First-principles data

Task: estimate the HISS result for a Hg-for-Hf substitution in baddeleyite-type HfO2 (total magnetic moment 1 μB for q = -3 and 0 μB for q = -4, metastable configuration at q = -4) (remark: one charge is never the lowest (negative U); one vibration describes it poorly; such barriers missed their lab check, and real ones can be far lower).
Answer: classical capture barrier from the configuration-coordinate curves (electron capture at charge -3) 0.59 eV and Marcus capture barrier (electron capture at charge -3) 0.15 eV